Simulation summary

Mo5VW2 (I4/mmm) was studied in DFT (PBEsol), where its lowest zone-centre optic mode frequency (negative when imaginary) equals 142.5 cm⁻¹.
Within DFT (PBEsol), Bi2CaO6Zr (R3) (pressure: 3 GPa) is found to have a lowest zone-centre optic mode frequency (negative when imaginary) of 85.18 cm⁻¹, a direction-averaged optical dielectric constant of 5.843, a n∞ (orientational average) of 2.417 and a ne − no of -0.087.
BaLaSi2Zn2 (P-3m1) (ε_biax = -2% in the (0001) plane) was studied in DFT (r2SCAN), where its lowest zone-centre optic mode frequency (negative when imaginary) equals 74.72 cm⁻¹.
Within DFT (PBEsol), MgO2 (Pa-3) (+1.5% uniaxial strain along [001]) is found to have a lowest zone-centre optic mode frequency (negative when imaginary) of 213.6 cm⁻¹.